| Crystal | Functional | Remark | Dissociation energy at 0 K [eV] |
|---|---|---|---|
| the gas-phase dissociation TaCl4(NMe2)⁻ → TaCl3(NMe2) + Cl⁻ | ωB97M-V//ωB97X-D3(BJ) | not checked against measurements | 2.26 |
| the gas-phase dissociation W(C2H4)(CO)4⁺ → W(CO)4⁺ + C2H4 | ωB97M-V//ωB97X-D3(BJ) | not checked against measurements; far from the other functionals | 2.06 |
| the gas-phase dissociation VBr4⁺ → VBr3 + Br⁺ | ωB97M-V//ωB97X-D3(BJ) | not checked against measurements; unsure, as CCSD(T) disagrees; the double hybrid and the other functionals disagree | 4.75 |
| gas-phase fragmentation pathway [TiI]⁺ → [I]⁺ + Ti | ωB97M-V//ωB97X-D3(BJ) | not checked against measurements; includes a large, rough spin-orbit shift; a ground state's spin is unsure | 6.34 |